[ωB97M-V with measured sublimation enthalpies] the reaction Mo((CH3)3CN)2Cl2(g) + 1/2 O2(g) → Mo(s) + 2 CH3C(CH3)NH(g) + 1/2 C2H4(g) + CO(g) + 2 HCl(g) (remark: this method missed its lab check): enthalpy change of the reaction at 298 K = 0.15 eV
[ωB97M-V with measured sublimation enthalpies] reaction RuCl4(g) + Si2H6(g) → Ru(s) + 2 SiCl2(g) + 3 H2(g) (remark: this method missed its lab check): enthalpy change of the reaction at 298 K = -3.48 eV
[ωB97M-V with measured sublimation enthalpies] reaction Rh(EtCp)(cod)(g) + 9/4 CH3CH2OH(g) → Rh(s) + 9/4 CH2CO(g) + 15/2 C2H4(g), cod: 1,5-cyclooctadiene (remark: this method missed its lab check): enthalpy change of the reaction at 298 K = 6.50 eV
[ωB97M-V with measured sublimation enthalpies] reaction Ir(C2H4)2Cp(g) + 18 HCOOH(g) → Ir(s) + 27 CO(g) + 31/2 H2(g) + 9 H2O(g) (remark: this method missed its lab check): enthalpy change of the reaction at 298 K = 16.21 eV
[ωB97M(2) with measured sublimation enthalpies and rev-vdW-DF2's formation energy of the solid] reaction Ni(dmap)2(g) + 2 SiH2I2(g) → NiSi2(s) + 2 CH3N(CH3)CH2C(CH3)O(g) + H2(g) + 4 HI(g), dmap: 1-dimethylamino-2-propoxide (remark: the same calculation in ωB97M-V missed its lab check): enthalpy change of the reaction at 298 K = 2.83 eV